At the r2SCAN+SOC level, the (010) surface of Y2ScN3 (Immm) (9.5 Å film) shows a surface energy per unit area of 1.13 J/m². According to r²SCAN, the (010) surface of orthorhombic SnCa<sub>2</sub>Se<sub>4</sub> (#55) (t<sub>film</sub> = 17.5 Å) has a valence band maximum below the vacuum level of 5.40 eV. According to HSE, a neutral In vacancy in Y5InAl2 (Fmmm) (32-atom cell, from the pure elements) (remark: doubtful: it includes the strain energy of another functional's geometry) has a ΔE<sub>f</sub> of 2.87 eV. At the HSE level, a neutral B interstitial (B<sub>i</sub>) in tetragonal V<sub>5</sub>B<sub>2</sub>C (#140) (relative to the pure elements, supercell of 32 atoms) (remark: doubtful: it includes the strain energy of another functional's geometry) shows a ΔE<sub>f</sub> of 0.42 eV. At the GGA-PBEsol level, monoclinic In<sub>5</sub>N<sub>3</sub>P<sub>2</sub> (#8) shows an average DOS within approximately ±0.4 eV of the Fermi level of 0.089 states/eV per atom. At the r²SCAN level, Cu incorporated on the Co sublattice (Cu<sub>Co</sub>) (next to 12 Co) in cubic Co<sub>7</sub>Ir (#225) (1 in every 28 substituted) shows a ΔE<sub>sub</sub> of 0.30 eV. At the BEEF-vdW level, a neutral P vacancy (site 1 of 3) in Al7P3As4 (R3m) (56-atom cell) (remark: doubtful: the moment doesn't fit the electron count, so bands are partly filled on this k-mesh) shows a computed maximum bandgap in the neighbourhood of the Fermi energy of 0.305 eV and a computed highest occupied to lowest unoccupied eigenvalue gap of 0.000 eV. At the optPBE-vdW level, the (100) surface of tetragonal Ag<sub>3</sub>AsS<sub>4</sub> (#121) (t<sub>film</sub> = 14.1 Å) (remark: doubtful: it includes the strain energy of another functional's geometry) shows a surface energy per unit area of 0.42 J/m². According to r²SCAN, Pb substituting for Si in CaCu6Si2 (P4/mmm) (1 in 8) has a cell parameter a of 4.101 Å, a unit-cell edge length c of 7.768 Å, an average distance from the dopant site to its 6 nearest neighbors of 2.625 Å and a lattice volume change on a per-atom basis of 3.239 %. According to r2SCAN+D3(BJ), a free-standing 2D crystal of trigonal HfSeTe (#164) (1 layer thick) has a formation energy per atom of -1.18 eV per atom. According to MACE-MPA-0 (machine-learned potential), tetragonal Ni<sub>5</sub>ZrSc<sub>4</sub> (#123) has a V/N of 16.2 Å3/atom. According to GGA-PBEsol, a neutral Se vacancy defect (Vac<sub>Se</sub>) (next to 3 As) in a sheet of BiAsSe<sub>3</sub> (45 atoms per supercell) has an out-of-plane distance between the outermost atoms of 6.899 Å, a mean outward displacement of first-shell atoms from the defect site of 0.250 Å and a max. displacement of host atoms of 0.345 Å. At the MACE-MPA-0 (machine-learned potential) level, a neutral Co antisite on the Al site (Co<sub>Al</sub>) (site 1 of 2) in orthorhombic Al<sub>2</sub>Co<sub>5</sub>Ir (#38) (relative to the pure elements, supercell of 32 atoms) (remark: doubtful: the cells may differ in a second way, such as a distortion that only some of them made, so their differences needn't come from the stated change) shows a ΔE<sub>f</sub> of 1.18 eV. According to r²SCAN, half-Heusler RhTiSb (#216) has a hole effective mass m<sub>h</sub>* harmonically averaged over directions of 0.645 m0. According to PET-OMat-S (machine-learned potential), Re incorporated on the W sublattice (Re<sub>W</sub>) (site 3 of 3) in monoclinic AlW<sub>5</sub>Ta<sub>6</sub> (#12) (1 in every 10 substituted) has a ΔE<sub>sub</sub> of -0.68 eV. According to HSEsol, Zr incorporated on the Sc sublattice (Zr<sub>Sc</sub>) in tetragonal SnIrSc (#129) (1 in every 8 substituted) (remark: doubtful: the average over energy may be far from the value at the Fermi level itself, and can even change the other way) has an average DOS within approximately ±0.4 eV of the Fermi level of 0.250 states/eV per atom. At the MS-PBEl level, the (11-20) surface of trigonal AlW<sub>2</sub> (#164) (t<sub>film</sub> = 13.3 Å) shows an E<sub>vac</sub> − E<sub>F</sub> of 4.81 eV. At the r²SCAN level, Sb incorporated on the P sublattice (Sb<sub>P</sub>) (site 3 of 5) in orthorhombic ordered NbAs<sub>0.375</sub>P<sub>0.625</sub> (#25) (with 10% antimony) shows an average DOS within approximately ±0.4 eV of the Fermi level of 0.260 states/eV per atom. At the HSE12 level, P substituting for N in Lu2C3N6 (R32) (1 in 24) shows a computed maximum bandgap in the neighbourhood of the Fermi energy of 4.405 eV and a computed highest occupied to lowest unoccupied eigenvalue gap of 4.405 eV. At the mTASK level, cubic CuSrGe (#198) (remark: doubtful: the average over energy may be far from the value at the Fermi level itself, and can even change the other way) shows an average DOS within approximately ±0.4 eV of the Fermi level of 0.408 states/eV per atom. According to HISS, a neutral O vacancy (next to 2 Hf) in Ba3Hf2VO9 (P-3m1) (30-atom cell) has a net μ<sub>spin</sub> per cell of 4 Bohr magnetons and a maximum site-projected spin moment of 1.617 Bohr magnetons. According to LDA, a free-standing 2D crystal of CdI2-type HfS<sub>2</sub> (3-layer slab) has a computed direct band gap of 1.789 eV. According to GGA-PBEsol, Cu incorporated on the Co sublattice (Cu<sub>Co</sub>) (12-fold site) in cubic Co<sub>21</sub>B<sub>6</sub>Sn<sub>2</sub> (#225) (1 in every 21 substituted) has a cell parameter a of 10.43 Å, an average distance from the dopant site to its 12 nearest neighbors of 2.490 Å and a lattice volume change on a per-atom basis of 0.138 %. At the PBEsol+DMFT level, N substituting for S (site 1 of 3) in VPt3S3Se5 (Cm) (11.1% N) shows a largest long-lived d-shell local moment in the paramagnetic state of 1.012 Bohr magnetons and a largest instantaneous d-electron local moment of 2.008 Bohr magnetons.